Compound	Case	Functional	Remark	Strain energy Es [meV per atom]	σ (uniaxial, tension positive) [GPa]
orthorhombic YCrO3	+1.6% uniaxial strain along [100], other dimensions held	PET-OMat-S (machine-learned potential)	not the ground state	2.840	5.028